Calculated properties

Ga₃AlNAs₃ (space group Pm) | GGA-PBEsol | softest optical mode frequency at q = 0 (negative if unstable) 47.08 cm-1
Cs₂AgAlCl₆ (space group Fm3̄m) | rev-vdW-DF2 | volume per atom 26.8 Å^3/atom